First-principles data

At the r²SCAN level, CuAl2Se4 (I-42m) shows an unscreened intraband plasma energy of 2.53 eV, a minimum Drude plasma frequency over polarization directions of 1.32 eV, a lowest plasmon excitation energy of 1.26 eV, an above-plasmon transparency window width of 0.00 eV, an absorptance averaged over the solar spectrum in the opaque limit of 75 % and a luminous transmittance of a 10 nm thick film of 90 %.